Computed values

At the PET-MAD-S 1.6+D3(BJ) (machine-learned potential) level, Sb₂S₂Se [R3̄m, no. 166] shows a ΔEf of -0.29 eV per atom.
At the SCAN level, BaRhRuSn2 [P4/nmm] shows a ΔEf of -0.41 eV per atom.
At the PBEsol level, AgGaS2 [P3m1] shows a ΔEf of -0.42 eV per atom. When AgGaS2 (I-42d) is measured, the formation enthalpy is -302.8 kJ/mol (298 K, EMF).
According to PBEsol, AlAgZr [Imma, no. 74] has a ΔEf of -0.33 eV per atom.
At the optPBE-vdW level, AlCuNiIr [Pmmm, no. 47] shows a ΔEf of -0.38 eV per atom.
According to HSE06, Al₂Ag₆Ni₃Ir [P3m1, no. 156] (remark: doubtful: it includes the strain energy of another functional's geometry) has a ΔEf of 0.17 eV per atom.
According to rVV10, MnHfSe₄ [C2/m, no. 12] has a ΔEf of -0.81 eV per atom.
At the PBEsol level, Co₃FeB₄ [Pm, no. 6] shows a ΔEf of -0.46 eV per atom.
According to WC, Co2Fe2PtNi3 [I4mm] (remark: doubtful: it includes the strain energy of another functional's geometry) has a ΔEf of -0.06 eV per atom.
At the r²SCAN level, PbCo₂Mg [P4/mmm, no. 123] shows a ΔEf of 0.40 eV per atom.
At the PBEsol level, CoIr₂W [I4/mmm, no. 139] shows a ΔEf of -0.22 eV per atom.
According to MACE-MPA-0 (machine-learned potential), Au₄TaMg₃ [P4/mmm, no. 123] has a ΔEf of -0.42 eV per atom.
According to r²SCAN, TaTiNbMo3 [P2/m] has a ΔEf of -0.08 eV per atom.
According to PBEsol, ordered ZnS₀.₂₅Se₀.₇₅ [Pmc2₁, no. 26] has a ΔEf of -0.69 eV per atom.
At the optPBE-vdW level, CoAu3In3Sn [Pmm2] (spins ferromagnetic) (remark: doubtful: it includes the strain energy of another functional's geometry) shows a ΔEf of -0.03 eV per atom.
According to SCAN, VTiS₂ [P3̄1m, no. 162] (remark: doubtful: it includes the strain energy of another functional's geometry) has a ΔEf of -1.28 eV per atom.